At the r2SCAN+rVV10 level, Co1 Ta1 Te2 (P3m1) shows a mean phonon frequency (Co) of 242 cm-1, a mean phonon frequency (Ta) of 139 cm-1 and a mean phonon frequency (Te) of 128 cm-1.
At the r2SCAN+rVV10 level, S2 Tb1 Tl1 (R-3m) shows a mean phonon frequency (Tl) of 44 cm-1, a mean phonon frequency (Tb) of 108 cm-1 and a mean phonon frequency (S) of 215 cm-1.
According to r2SCAN+U, Mn2 O8 P2 Sr1 (R-3) has a mean phonon frequency (Sr) of 93 cm-1, a mean phonon frequency (Mn) of 190 cm-1, a mean phonon frequency (P) of 637 cm-1 and a mean phonon frequency (O) of 493 cm-1.
At the DFT-r2SCAN level, α-NaVO3 (C2/c) shows a mean phonon frequency (Na) of 184 cm-1, a mean phonon frequency (V) of 406 cm-1 and a mean phonon frequency (O) of 427 cm-1.
According to r2SCAN+rVV10, As2 S1 Te2 (R-3m) has a mean phonon frequency (As) of 119 cm-1, a mean phonon frequency (Te) of 102 cm-1 and a mean phonon frequency (S) of 169 cm-1.
According to r2SCAN+rVV10, Br4 Ce1 Cl2 Cs2 (C2/m) has a mean phonon frequency (Cs) of 49 cm-1, a mean phonon frequency (Ce) of 136 cm-1, a mean phonon frequency (Br) of 89 cm-1 and a mean phonon frequency (Cl) of 133 cm-1.
According to r2SCAN+U, Ga1 In1 Mn1 O4 (Imma) has a mean phonon frequency of 333 cm-1, a Debye temperature of the mean phonon frequency of 639 K, a widest phonon gap of 0 cm-1, a zero point energy of 62.0 meV/atom and an isochoric specific heat at 298 K of 0.455 J/(g K).
According to DFT-r2SCAN, monoclinic yttrium oxyhydroxide has a mean phonon frequency (Y) of 198 cm-1, a mean phonon frequency (O) of 397 cm-1 and a mean phonon frequency (H) of 1585 cm-1.
At the DFT-r2SCAN level, alpha-lanthanum metaborate shows a mean phonon frequency (La) of 139 cm-1, a mean phonon frequency (B) of 876 cm-1 and a mean phonon frequency (O) of 530 cm-1.
At the DFT-r2SCAN level, La2Zn2SbAsO2 (P4mm) shows a mean phonon frequency (La) of 127 cm-1, a mean phonon frequency (Zn) of 125 cm-1, a mean phonon frequency (Sb) of 113 cm-1, a mean phonon frequency (As) of 139 cm-1 and a mean phonon frequency (O) of 352 cm-1.
At the r2SCAN+rVV10 level, (H3O)Nd(SO4)2 (P21/c) shows a mean phonon frequency (Nd) of 142 cm-1, a mean phonon frequency (H) of 1622 cm-1, a mean phonon frequency (S) of 686 cm-1 and a mean phonon frequency (O) of 506 cm-1.
According to r2SCAN+rVV10, PbICl (Pnma) has a mean phonon frequency (Pb) of 47 cm-1, a mean phonon frequency (I) of 72 cm-1 and a mean phonon frequency (Cl) of 155 cm-1.
At the r2SCAN+rVV10 level, Bi3 Cu1 La5 (P63/mcm) shows a mean phonon frequency (La) of 88 cm-1, a mean phonon frequency (Cu) of 93 cm-1 and a mean phonon frequency (Bi) of 74 cm-1.
At the DFT-r2SCAN level, Na2LiGaAs2 (Cmce) shows a mean phonon frequency (Na) of 139 cm-1, a mean phonon frequency (Li) of 341 cm-1, a mean phonon frequency (Ga) of 160 cm-1 and a mean phonon frequency (As) of 142 cm-1.
At the DFT-r2SCAN level, P1 Ru1 Sc1 (P-62m) shows a mean phonon frequency (Sc) of 232 cm-1, a mean phonon frequency (Ru) of 164 cm-1 and a mean phonon frequency (P) of 313 cm-1.
At the DFT-r2SCAN level, PtIn (C2/m) shows a mean phonon frequency (Pt) of 93 cm-1 and a mean phonon frequency (In) of 126 cm-1.
At the DFT-r2SCAN level, YAsO3 (R3m) shows a mean phonon frequency (Y) of 190 cm-1, a mean phonon frequency (As) of 229 cm-1 and a mean phonon frequency (O) of 415 cm-1.
At the DFT-r2SCAN level, Rb4ThO4 (C2/m) shows a mean phonon frequency (Rb) of 92 cm-1, a mean phonon frequency (Th) of 120 cm-1 and a mean phonon frequency (O) of 295 cm-1.
At the DFT-r2SCAN level, hexagonal ditantalum nitride (P-31m) shows a mean phonon frequency (Ta) of 155 cm-1 and a mean phonon frequency (N) of 576 cm-1.
According to DFT-r2SCAN, rhombohedral chromium(III) sulfide (R-3) has a mean phonon frequency (Cr) of 225 cm-1 and a mean phonon frequency (S) of 275 cm-1.
According to DFT-r2SCAN, Cl1 O3 Sm1 Ti1 (C2/m) has a mean phonon frequency (Sm) of 133 cm-1, a mean phonon frequency (Ti) of 299 cm-1, a mean phonon frequency (O) of 433 cm-1 and a mean phonon frequency (Cl) of 167 cm-1.
At the r2SCAN+rVV10 level, CH4CsN3 (cesium guanidinate) (Pnma) shows a mean phonon frequency (Cs) of 65 cm-1, a mean phonon frequency (C) of 952 cm-1, a mean phonon frequency (N) of 574 cm-1 and a mean phonon frequency (H) of 1720 cm-1.
At the DFT-r2SCAN level, B1 O5 Si1 Y1 (P31) shows a mean phonon frequency (Y) of 168 cm-1, a mean phonon frequency (Si) of 601 cm-1, a mean phonon frequency (B) of 853 cm-1 and a mean phonon frequency (O) of 535 cm-1.
According to r2SCAN+U, KCr(SO4)2 (chromium potassium sulfate) (P-3) has a mean phonon frequency (K) of 101 cm-1, a mean phonon frequency (Cr) of 315 cm-1, a mean phonon frequency (S) of 689 cm-1 and a mean phonon frequency (O) of 521 cm-1.